Calculated properties

Sc-doped tetragonal (P42/nmc) HfO2 with Sc on 12.5% of cation sites and compensating vacancies on 3.12% of O sites (Hf28Sc4O62 SQS supercell, one configuration, matched to the polar phase's (001) plane at -2% biaxial strain, own lowest-energy orientation) was studied in HSE06 on r2SCAN+rVV10 geometries (remark: the same calculation in r2SCAN+rVV10 missed its lab check), where its energy above the polar Pca2_1 film equals -6.9 meV per formula unit.